Computed values

## Cu2B2S3Se (C2), -1% biaxial strain in the (001) plane
mBJ results
calculated band-gap energy: 2.1 eV

## Ti$_{4}$ZnInO$_{2}$ (No. 187), +2.4% biaxial strain in the (10-10) plane, other dimensions held
DFT (PBEsol) results
calculated band-gap energy: 0.0 eV

## TiPtSi (No. 216), +0.5% biaxial strain in the (001) plane
GLLB-SC results
calculated band-gap energy: 1.4 eV

## In$_{2}$Al$_{3}$As$_{2}$Sb$_{3}$ (No. 160), -3% biaxial strain in the (0001) plane
GW (G0W0@r2SCAN) results
calculated band-gap energy: 1.2 eV